DFT results

Within r2SCAN+rVV10, SnSe2 (tin(IV) selenide) (Ibam) is found to have a hole mass (harmonic mean over directions) of 0.525 m_e.
Within PBEsol, TiWCP (R3m) (+1.2% biaxial strain in the (10-10) plane) is found to have a volume of 12.6 Å³ per atom.
spinel CdAl2O4 (Fd-3m) was studied in LDA, where its hole mass (harmonic mean over directions) equals 0.720 m_e.
Y2Sc3AlN6 (Cm) was studied in PBEsol (remark: doubtful: the gap is so narrow that the bands may be inverted), where its hole mass (harmonic mean over directions) equals 0.516 m_e.
Within r2SCAN, Fe3CoPd3Ni5 (Pmm2) is found to have a density of states within about 0.4 eV of the Fermi level of 0.587 states/eV per atom, a spin polarisation near the Fermi level of -53.90 % and a largest spin moment on one atom of 3.327 μB.
Within r2SCAN, MnGa2As3O12 (C2) is found to have a largest spin moment on one atom of 3.700 μB.
Within PBEsol, ZrS2 (zirconium(IV) sulfide) (Fm-3m) is found to have a formation energy of -1.36 eV per atom. Measurements on ZrS2 (P-3m1) find a formation enthalpy of -135.3 kcal/mol (298 K).
LaB12Pb (P4/mmm) (-1% (001) biaxial strain) was studied in PET-MAD-S 1.6 (machine-learned potential), where its energy relative to the unstrained cell equals 2.484 meV/atom and its mean in-plane stress, positive in tension equals -3.850 GPa.
ordered Mg0.6Zn0.4O (R-3m) was studied in PBEsol, where its lattice constant a equals 3.001 Å, its lattice constant c equals 36.55 Å, its density equals 4.958 g/cm³ and its mean distance to the nearest neighbour equals 2.108 Å.
CsCl-type HfOs (-1% (111) biaxial strain) was studied in PBE, where its density of states within about 0.2 eV of the Fermi level equals 0.143 states/eV per atom, its energy relative to the unstrained cell equals 4.260 meV/atom and its mean in-plane stress, positive in tension equals -3.986 GPa.
Within PBE, CrZn2Te3 (Imm2) (at 1.5 GPa) is found to have a longest distance from Te to its first shell of neighbours of 2.689 Å and a change in volume of -3.236 %.
Within PBE, Mg5ZnO6 (P2/m) (-2.4% uniaxial deformation along [001]) is found to have a calculated smallest direct gap of 3.720 eV.
Within rVV10, SnZnSeTe (R3m) is found to have a lowest optical phonon at the zone centre (negative if imaginary) of 30.70 cm⁻¹.
Within HSEsol, CuPbF6 (P-1) (under +1.5% shear between [001] and [100]) is found to have a magnetic moment of 0.12 μB per atom.
Heusler MnNi2Ge (Fm-3m) was studied in r2SCAN, where its volume equals 12.0 Å³ per atom.
Within PBE, RuIr (Pm-3m) is found to have a magnetic moment of 0.57 μB per atom.